First-principles data

SOGGA run on MnS6F2 (space group C2/m), 2D sheet, 1 layer thick (remark: not the ground state) finished: maximum atom-resolved spin moment = 4.478 Bohr magnetons
r²SCAN run on Al5Cu2Ag3 (space group Cm), neutral Ag-on-Al antisite defect (next to 5 Ag, 6 Al and 1 Cu), cell size N_atoms = 30 finished: mean density of states in a window of roughly ±0.4 eV centred on EF = 0.227 states/eV per atom
GGA-PBEsol run on (11-20)-oriented CoIrRu2 surface (space group P-6m2), 4.0 Å slab finished: net magnetic moment μ = 0.5 Bohr magnetons per atom
GGA-PBEsol run on PbBAsO5 (space group P3_1), neutral O monovacancy (site 2 of 5), supercell size: 24 atoms, reference: pure elements finished: formation energy E_f = 2.5 eV
HSE run on SrSeO3 (space group Pnma) finished: a = 12.62 Å, b-axis lattice constant = 5.513 Å, c = 4.462 Å
PET-MAD-S 1.6 (machine-learned potential) run on Zr4NiS8 (space group C2/m), neutral S vacancy (site 3 of 3), 26-atom cell, from the pure elements finished: formation energy E_f = 3.6 eV
HSEsol run on NbCoP (space group Pnma), (100) surface, 12.1 Å film (remark: doubtful: it includes the strain energy of another functional's geometry) finished: surface formation energy = 3.2 J/m²
N12 run on (1 0 0)-oriented WZn2MgN4 surface (space group I-42m), 7.0 Å slab (remark: doubtful: the gap is so narrow that the bands may be crossed or inverted) finished: calculated Eg = 0.1 eV
HSE run on (10-10)-oriented SnPb5S4Se2 surface (space group P-3m1), 7.3 Å slab finished: calculated minimum direct band gap = 1.488 eV
HSE run on Ir2Rh (space group I41/amd), (001) surface, 17.2 Å film finished: calculated Eg = 0.0 eV
LDA+U run on PuO2 (space group Fm-3m), neutral O interstitial, 24-atom cell (remark: doubtful) finished: mean density of states in a window of roughly ±0.4 eV centred on EF = 0.470 states/eV per atom, degree of spin polarisation around EF = 95.26 %
SevenNet-l3i5 (machine-learned potential) run on tau4-Al3FeSi2 (space group Pbcn), Zn substitutional on Al (10-fold site), substituted fraction x = 1/12 finished: substitution energy E_sub = 0.4 eV